SevenNet-0 (machine-learned potential) gives HfZrTiNi₄AsP₃ (Pm, #6) a mean atomic volume of 14.6 Å^3/atom.